| crystal | system | method | remark | result |
|---|---|---|---|---|
| dissociation of adsorbed Ta(NH2)(HI)I2 to adsorbed Ta(NH2)I2 and HI on N-terminated ε-TaN(10-11) | - | optB88-vdW//rev-vdW-DF2 | the same calculation in rev-vdW-DF2 missed its lab check; the saddle is mainly another motion than the bond's breaking; further bonds break past the saddle | activation energy from the adsorbed reactant 0.07 eV |
| wurtzite GaN with Zn on 8.33% of the cation sites and Ti on 8.33% of the cation sites | (0001) film at -2% biaxial strain, one quasi-random Ga40Zn4Ti4N48 cell | PBEsol | not checked against measurements | longitudinal acoustic velocity along c (open circuit) 7.94 km s⁻¹ |
| ZrO2:Gd (Pca2₁, 6.25% cation-site substitution, 1.56% of O sites vacant for charge balance) | (001) film, +1% epitaxial strain, one Zr30Gd2O63 SQS supercell | PBEsol | not checked against measurements | cell parameter a 5.315 Å; b-axis length 5.128 Å; unit-cell parameter c 5.079 Å |
| β-Si3N4(0001) with 6.0 F and 6.0 NH per nm², after adsorbing 0.7 HF per nm² | 1.50 nm² cell | RPBE//r²SCAN+rVV10 | - | change in vacuum level on surface modification, aligned to the potential in the slab interior 0.09 eV |